Calculated properties

CaCu2Zn3O6 in P31m by DFT (r2SCAN) => density ρ 5.116 g/cc, avg. NN distance rNN 1.974 Å, lattice parameter a 5.651 Å, lattice parameter c 5.391 Å, average of the 4 shortest interatomic distances from the Ca site 2.256 Å
Na2PbI4 in Imma by hybrid DFT (HSE06) => calculated energy gap 2.04 eV
BaPbSc4O8 in Pm by DFT (r2SCAN) => cell volume per atom 18.3 Å³ per atom
PtS2F2 in C2/m by r2SCAN+rVV10 (remark: doubtful: two programs disagree under rev-vdW-DF2) => lattice parameter a 7.150 Å, lattice parameter c 8.772 Å
LaAuAl in P-6m2 by DFT (r2SCAN) => formation energy from the elements -0.78 eV/atom
ordered SnS1.5Se0.5 in P3m1, (0001) in-plane biaxial strain of +1% by r2SCAN+rVV10 => reciprocal of the direction-averaged inverse hole effective mass 0.537 m₀
Hf2Ir2Co2InGa in I-4 by HLE17 => magnetic moment per atom 0.28 μB/atom
Ru3Ni in Pmm2, (001) in-plane biaxial strain of +1.5% by LAK => cell volume per atom 13.7 Å³ per atom
In4Al2NSb5 in Pm by hybrid DFT (HSE06) (remark: doubtful: it includes the strain energy of another functional's geometry) => formation energy from the elements -0.05 eV/atom
V9Nb2 in C2/m by DFT-LDA => electronic DOS in a window of about ±0.4 eV centered on the Fermi energy 1.616 states/eV per atom
TaCo4Al3 in I4/mmm by r2SCAN+rVV10 => calculated energy gap 0.00 eV
Sr2ZrSnO6 in P2_1/c by DD-PBE0 => calculated direct band gap 6.504 eV
Sr2Nb2O7 (strontium pyroniobate) in Cmc2_1, -2.4% strain applied along the [001] axis by DFT (r2SCAN) => E_strain 4.215 meV per atom, uniaxial normal stress (compression negative) -3.991 GPa
Zr2WGe2 in P4/mbm by HSE12s => calculated energy gap 0.00 eV
C2H4N2S2 in P2_1/c, under 3 GPa by HSE06+D3(BJ) (remark: doubtful) => electron band mass 1.69 m₀
Ba2Mg6GaSi2 in Cm by DFT (PBEsol) => formation energy from the elements -0.23 eV/atom
Ba2CuF6 in I4/mmm by hybrid DFT (HSE06) (remark: doubtful) => calculated energy gap 3.07 eV
Ti4Fe in I4/m by LAK => calculated energy gap 0.00 eV
SrCu2S2 in P-3m1 by RPA@r2SCAN => formation energy from the elements -1.18 eV/atom
C10H8Br2F2Sb2Ni in P-1, with the lattice vectors of C10H8Br2F2Sb2Pt by hybrid DFT (HSE06) (remark: doubtful) => calculated energy gap 0.93 eV
PtCu3Al4 in Im-3m by DFT (PBEsol) => electronic DOS in a window of about ±0.2 eV centered on the Fermi energy 0.209 states/eV per atom
Mo2WCo5Ni4 in Pmm2 by DFT (r2SCAN) (remark: doubtful: it includes the strain energy of another functional's geometry) => formation energy from the elements 0.15 eV/atom
Au2MgSiS3Se in Cm by hybrid DFT (HSE06) => cell volume per atom 22.4 Å³ per atom
CeIrAl4Ge2 in P4/mmm by DFT (r2SCAN) => cell volume per atom 18.6 Å³ per atom
ordered Sn0.25Ge0.75 in R3m by DFT (PBEsol) => electronic DOS in a window of about ±0.2 eV centered on the Fermi energy 0.064 states/eV per atom
FeMnPtAu5 in Pmm2 by DFT (PBEsol) => magnetic moment per atom 0.88 μB/atom
Ta3WSe6 in R3 by PET-OMAD-S (machine-learned potential) => Voigt–Reuss–Hill shear modulus 60.95 GPa, Hill Young's modulus EH 157.5 GPa, elastic stiffness c11 162.5 GPa, elastic stiffness c12 86.43 GPa, elastic stiffness c13 107.4 GPa, elastic stiffness c33 237.5 GPa
Ba5YC6 in C2/m, -0.75% strain applied along the [010] axis by DFT (r2SCAN) => calculated energy gap 0.00 eV
LaAuO2 in Pnnm by DFT (PBEsol) => calculated energy gap 2.11 eV
Hf3Nb3Ru4Ir2 in P4/mmm by PBEsol+DMFT => calculated energy gap 0.00 eV
Ni6Ge2Si in P-62m by PBEsol+DMFT => largest persistent d-electron local moment in the paramagnet 0.043 μB, largest instantaneous d-shell magnetic moment 0.977 μB, ratio of the quasiparticle effective mass to the band mass 1.263
LiGaSe2 (lithium gallium selenide) in I-42d by vdW-DF-C09 => reciprocal of the direction-averaged inverse hole effective mass 0.445 m₀